formula	theory	remark	result
tantalum carbide (100) [Fm-3m]/HgCdTe2(001) [P-4m2] [zincblende (100)]	r2SCAN+rVV10	this method failed a lab check: work of separation	work per unit area to separate the interface into two free surfaces 0.78 J/m²
gallium antimonide (100) [F-43m]/magnesium selenide (100) [Fm-3m]	r2SCAN+rVV10	-	work per unit area to separate the interface into two free surfaces 0.37 J/m²; shortest film–substrate distance 2.69 Å; interfacial dipole 0.74 eV
scandium vanadate (100) [I41/amd]/InGaSb2(100) [P-4m2] [zincblende (110)]	r2SCAN+rVV10	-	work per unit area to separate the interface into two free surfaces 0.64 J/m²; shortest film–substrate distance 2.23 Å; interfacial dipole 0.40 eV
zirconium(0001) [P63/mmc]/aluminum arsenide (110) [F-43m]	r2SCAN+rVV10	this method failed a lab check: work of separation	work per unit area to separate the interface into two free surfaces 2.57 J/m²
I4/mmm NbPd3(001) on Cmc21 Sr2Nb2O7(010)	r2SCAN+rVV10	this method failed a lab check: work of separation	work per unit area to separate the interface into two free surfaces 1.89 J/m²
interface between potassium(110) and magnesium oxide (110)	r2SCAN+rVV10	this method failed a lab check: a work of adhesion's change between two substrates	reversible work per unit area to separate the interface into two free surfaces 0.80 J/m²; min(W_sep, 2γ_metal) 0.26 J/m²; Young's contact angle 0 degrees
Au(111) on BaO-ended BaTiO3(001) (cubic perovskite structure)	r2SCAN+rVV10	this method failed a lab check: a work of adhesion's change between two substrates	reversible work per unit area to separate the interface into two free surfaces 0.72 J/m²; min(W_sep, 2γ_metal) 0.72 J/m²; Young's contact angle 114 degrees
scandium(III) telluride (001) [Fddd]/barium bismuthate (10-1) [C2/m]	r2SCAN+rVV10	-	work per unit area to separate the interface into two free surfaces 1.46 J/m²; shortest film–substrate distance 1.89 Å; interfacial dipole 0.46 eV
ditantalum silicide (101) [I4/mcm]/lithium hydroxide (001) [P4/nmm]	r2SCAN+rVV10	this method failed a lab check: work of separation	work per unit area to separate the interface into two free surfaces 0.64 J/m²
Fm-3m LaSb(100) on R-3m BaSiF6(11-20)	r2SCAN+rVV10	this method failed a lab check: work of separation	work per unit area to separate the interface into two free surfaces 0.39 J/m²
C2/m Ga2O3(100) on P42/mnm ZnF2(101)	r2SCAN+rVV10	-	work per unit area to separate the interface into two free surfaces 0.90 J/m²; shortest film–substrate distance 1.93 Å; interfacial dipole -0.19 eV
Pnnm PtGe2(101) on I-42d AgAlSe2(101)	r2SCAN+rVV10	this method failed a lab check: work of separation	work per unit area to separate the interface into two free surfaces 1.04 J/m²